First-principles data

| Formula | Symmetry | Method | Bulk modulus [GPa] |
|---|---|---|---|
| orthorhombic InNiCoSb | Pmma, orthorhombic | DFT-r2SCAN | 114 |
| tetragonal TaAsO5 | P4/n, tetragonal | SevenNet-l3i5+D3(BJ) (machine-learned potential) | 70 |
| orthorhombic CuAgCs2O4 | Amm2, orthorhombic | SevenNet-0 (machine-learned potential) | 28 |
| tetragonal CuAgHf | P4/mmm, tetragonal | MACE-MPA-0 (machine-learned potential) | 124 |
| monoclinic Ni2PdPtSi3Ge | Pm, monoclinic | MACE-MPA-0 (machine-learned potential) | 157 |
| trigonal Hg3S2Se | P3m1, trigonal | PET-OMat-S+D3(BJ) (machine-learned potential) | 52 |
| tetragonal InZnAu4Sr | I-4m2, tetragonal | DFT-PBEsol | 97 |
| Rb2HgGeSe4 | I-42m | DFT-PBEsol | 22 |